We ran DFT-PBEsol on ordered Ga₀.₅Al₀.₅P (Pmn2₁, #31) and found that its enthalpy of formation is -0.48 eV atom⁻¹.

We ran r2SCAN+D3(BJ) on a sheet of BiSb3Se2Te4 (Cm) (1 layer) and found that its enthalpy of formation is -0.18 eV atom⁻¹.

We ran DFT-PBEsol on As₂LuNi₄ (P4₂/mnm, #136) and found that its enthalpy of formation is -0.67 eV atom⁻¹.

When Zr4CAs4 (I4/mmm) is calculated with DFT-PBEsol, the enthalpy of formation is -0.37 eV atom⁻¹.

When rock-salt LaP (Fm-3m) is calculated with LDA+SOC (remark: doubtful: it includes the strain energy of another functional's geometry), the enthalpy of formation is -1.55 eV atom⁻¹. Experimentally, it has a formation enthalpy of -72.2 kcal/mol (NaCl type).

We ran DFT (LDA) on O₆SnSr₂Ti (Fm3̄m, #225) (remark: doubtful: it includes the strain energy of another functional's geometry) and found that its enthalpy of formation is -3.03 eV atom⁻¹.

We ran SevenNet-l3i5 (machine-learned potential) on ordered Ta₀.₅Nb₀.₅B₂ (Immm, #71) and found that its enthalpy of formation is -0.68 eV atom⁻¹.

We ran SevenNet-0 (machine-learned potential) on Al₃Cu (P3̄m1, #164) (remark: doubtful: it relaxed to a cell whose proportions differ from the given one's by over 8%) and found that its enthalpy of formation is -0.06 eV atom⁻¹.

When Cu₂Th (P6/mmm, #191) is calculated with SCAN, the enthalpy of formation is -0.22 eV atom⁻¹.

When Al₂InMgSi₂ (Pmn2₁, #31) is calculated with PET-MAD-S 1.6 (machine-learned potential), the enthalpy of formation is 0.07 eV atom⁻¹.

We ran DFT-PBEsol on Ag₆NbO₈V (C2, #5) and found that its enthalpy of formation is -1.14 eV atom⁻¹.

We ran PET-OMat-S (machine-learned potential) on AlAs₄Ga₅P₂ (P1, #1) and found that its enthalpy of formation is -0.38 eV atom⁻¹.

We ran DFT (r2SCAN) on Al₆AsP₂Sb₃ (Cm, #8) and found that its enthalpy of formation is -0.43 eV atom⁻¹.

We ran PET-OMAD-S (machine-learned potential) on ordered PbTe₀.₂₅Se₀.₇₅ (Pm3̄m, #221) and found that its enthalpy of formation is -0.47 eV atom⁻¹.

We ran MACE-MPA-0 (machine-learned potential) on CuZn (R-3m) and found that its enthalpy of formation is -0.06 eV atom⁻¹. Experimentally, CuZn (β′, Pm-3m) has a formation enthalpy of -23.45 kJ/mol (298 K).

We ran DFT-PBEsol on NbO₁₀TaV₂ (Pm, #6) (remark: doubtful: it relaxed to a cell whose proportions differ from the given one's by over 8%) and found that its enthalpy of formation is -2.51 eV atom⁻¹.

When CuSe (copper monoselenide) (P6₃/mmc, #194) is calculated with SevenNet-0 (machine-learned potential), the enthalpy of formation is -0.08 eV atom⁻¹. Experiment gives CuSe (α, P63/mmc) a formation enthalpy of -39.5 kJ/mol, or -0.205 eV/atom (298.15 K, direct synthesis calorimetry).

We ran BLYP on CoFe₂Ni (P4/mmm, #123) (remark: doubtful: it includes the strain energy of another functional's geometry) and found that its enthalpy of formation is 0.04 eV atom⁻¹.

When Al₃Ga₂InN₆ (Cm, #8) is calculated with DFT (LDA) (remark: doubtful: it includes the strain energy of another functional's geometry), the enthalpy of formation is -1.06 eV atom⁻¹.

We ran PBE+D3(BJ) on BiSe₄Ta (P2/m, #10) and found that its enthalpy of formation is -0.50 eV atom⁻¹.

When Au₂MgPbSn₂ (R3m, #160) is calculated with DFT (r2SCAN) (remark: doubtful: it includes the strain energy of another functional's geometry), the enthalpy of formation is -0.25 eV atom⁻¹.

When C49 titanium disilicide (Cmcm, #63) is calculated with DFT (LDA), the enthalpy of formation is -0.64 eV atom⁻¹. In experiments on TiSi2 (orthorhombic, Fddd), the formation enthalpy is -42.9 kcal/mol.

When a sheet of Bi3Sb3Se4Te5 (Cm) (1 layer) is calculated with PBE+D3(BJ), the enthalpy of formation is -0.18 eV atom⁻¹.

We ran DFT-PBEsol on Na₉P₂Sb (Immm, #71) and found that its enthalpy of formation is -0.32 eV atom⁻¹.